Computed values

We ran r²SCAN+SOC on electrons in B32 LiGa (remark: The undoped crystal's own electrons and holes change the coefficient by 10 μV/K or more up to 10²¹ per cm³ at 300 K, up to 10²¹ at 600 K and up to 10²¹ at 900 K, and the second set's often at heavier doping and lower temperature too. Those values hang on the overlap, and on giving electrons and holes the same relaxation time. r2SCAN can close a real gap. HSE06 gives these bands no gap) and found that its Seebeck coefficient at 300 K (doping 1e+18 per cm³) is -10 μV/K, its Seebeck coefficient at 300 K (doping 1e+19 per cm³) is -11 μV/K, its Seebeck coefficient at 300 K (doping 1e+20 per cm³) is -17 μV/K and its Seebeck coefficient at 300 K (doping 1e+21 per cm³) is -41 μV/K.

We ran HSE06+SOC on holes in Cd$_2$SeS (P3m1, No. 156) and found that its Seebeck coefficient at 300 K (doping 1e+18 per cm³) is 440 μV/K, its Seebeck coefficient at 300 K (doping 1e+19 per cm³) is 251 μV/K, its Seebeck coefficient at 300 K (doping 1e+20 per cm³) is 115 μV/K and its Seebeck coefficient at 300 K (doping 1e+21 per cm³) is 42 μV/K.

When holes in TiNb3O6 (R-3) is calculated with HSE06+SOC, the Seebeck coefficient at 300 K (doping 1e+18 per cm³) is 664 μV/K, the Seebeck coefficient at 300 K (doping 1e+19 per cm³) is 466 μV/K, the Seebeck coefficient at 300 K (doping 1e+20 per cm³) is 270 μV/K and the Seebeck coefficient at 300 K (doping 1e+21 per cm³) is 93 μV/K.

When electrons in NaLa$_2$(CO$_3$)$_3$F (P-6m2, No. 187) is calculated with r²SCAN+SOC (remark: The electrons are so heavy that they may hop rather than move in bands, which the calculation assumes), the Seebeck coefficient at 300 K (doping 1e+18 per cm³) is -655 μV/K, the Seebeck coefficient at 300 K (doping 1e+19 per cm³) is -457 μV/K, the Seebeck coefficient at 300 K (doping 1e+20 per cm³) is -262 μV/K and the Seebeck coefficient at 300 K (doping 1e+21 per cm³) is -91 μV/K.

When electrons in As$_2$Te$_2$S (R-3m, No. 166) is calculated with HSE06+SOC, the Seebeck coefficient at 300 K (doping 1e+18 per cm³) is -262 μV/K, the Seebeck coefficient at 300 K (doping 1e+19 per cm³) is -118 μV/K and the Seebeck coefficient at 300 K (doping 1e+20 per cm³) is -73 μV/K.

When electrons in Ga7AlO12 (P-1) is calculated with HSE06+SOC, the Seebeck coefficient at 300 K (doping 1e+18 per cm³) is -335 μV/K, the Seebeck coefficient at 300 K (doping 1e+19 per cm³) is -152 μV/K and the Seebeck coefficient at 300 K (doping 1e+20 per cm³) is -42 μV/K.

We ran r²SCAN+SOC on holes in SrMg$_5$Sb$_4$ (P-3m1, No. 164) (remark: The undoped crystal's own electrons and holes change the coefficient by 10 μV/K or more up to 10¹⁸ per cm³ at 600 K and up to 10¹⁹ at 900 K, and the second set's often at heavier doping and lower temperature too. Those values hang on the gap, and on giving electrons and holes the same relaxation time. r2SCAN usually makes a gap too narrow. HSE06 gives these bands a gap of 0.71 eV) and found that its Seebeck coefficient at 300 K (doping 1e+18 per cm³) is 368 μV/K, its Seebeck coefficient at 300 K (doping 1e+19 per cm³) is 185 μV/K, its Seebeck coefficient at 300 K (doping 1e+20 per cm³) is 71 μV/K and its Seebeck coefficient at 300 K (doping 1e+21 per cm³) is 20 μV/K.

We ran r²SCAN+SOC on holes in scheelite-type YVO$_4$ (I4$_1$/a, No. 88) and found that its Seebeck coefficient at 300 K (doping 1e+18 per cm³) is 723 μV/K, its Seebeck coefficient at 300 K (doping 1e+19 per cm³) is 524 μV/K, its Seebeck coefficient at 300 K (doping 1e+20 per cm³) is 329 μV/K and its Seebeck coefficient at 300 K (doping 1e+21 per cm³) is 153 μV/K.